Simulation summary

crystal, space group, system, theory, remark, magnetization M [μ_B/atom]
V3Mn2Co, P4/mmm, "(110) slab, film thickness 4.0 Å", PBEsol, -, 0.0
NiI3, P321, -, HSE06, doubtful, 0.1
Ca2RhF8, C2/m, "(001) slab, film thickness 8.5 Å", r²SCAN, -, 0.1
HfMn4As2, P42/mnm, "(100) slab, film thickness 10.4 Å", r²SCAN, -, 1.5